Calculated properties

| crystal | system | theory | remark | summed spin population Σρ(Ni) [electrons] | summed spin population Σρ(Si) [electrons] | summed spin population Σρ(Sn) [electrons] |
|---|---|---|---|---|---|---|
| diamond cubic Si | substitutional tin dopant neighboring a nickel interstitial defect, spin-1/2 center with charge +1, near-Cs symmetry | HSE06 hybrid DFT | sensitive to the k-mesh | 0.44 | 0.45 | 0.11 |